Calculated properties

When the reaction Si2H6* → 2 SiH3* on Ir(111) precovered with 2.5 Me-amd per nm² (1.61 nm² cell, Me-amd: N,N'-dimethylacetamidinate) is calculated with RPBE//rev-vdW-DF2 (remark: the path may rise further; any barrier to entering the layer is left out; only an estimate, as no saddle converged), the transition-state level on the energy profile, with the gas-phase reactant as zero is 1.64 eV.

When the reaction MoHCp(CO)3* → MoHCp(CO)2* + CO* on Mo(110) precovered with 9.1 NH per nm² (1.75 nm² of surface per periodic cell) is calculated with r²SCAN+rVV10//rev-vdW-DF2 (remark: the same calculation in rev-vdW-DF2 missed its lab check on clean surfaces' barriers; the layer has a lower arrangement that the search missed), the transition-state level on the energy profile, with the gas-phase reactant as zero is -4.51 eV and the ΔETS relative to the clean surface (gas-phase reference for both) is 1.46 eV.

When the elementary step *N2H4 → 2 *NH2 on Ru(10-15) in the presence of 8.9 preadsorbed NH species per nm² (1.35 nm² of surface per periodic cell) is calculated with RPBE//rev-vdW-DF2 (remark: the layer rearranges into a higher form than its reference, and a lower one may exist; any barrier to entering the layer is left out), the transition-state level on the energy profile, with the gas-phase reactant as zero is 0.98 eV.

When the reaction Al(CH3)3* → Al(CH3)2* + CH3* on Rh(211) precovered with 1.7 hfac per nm² (1.78 nm² cell, hfac: hexafluoroacetylacetonate) is calculated with r²SCAN+rVV10//rev-vdW-DF2 (remark: the same calculation in rev-vdW-DF2 missed its lab check on clean surfaces' barriers; the layer has a lower arrangement that the search missed; the layer rearranges into a higher form than its reference, and a lower one may exist; the search may have missed a lower arrangement of the layer; the slab's lower magnetic state isn't used), the transition-state level on the energy profile, with the gas-phase reactant as zero is -2.39 eV.